Calculated properties

Q: What does DFT (LDA) give for the (10-10) surface of NiAg in R-3m (5.4 Å film)?
A: The work function is 4.84 eV.

Task: estimate the r2SCAN+D3(BJ) result for a freestanding sheet of SbAsP2 in P1, #1 (3 monolayers) (remark: doubtful).
Answer: work function 3.65 eV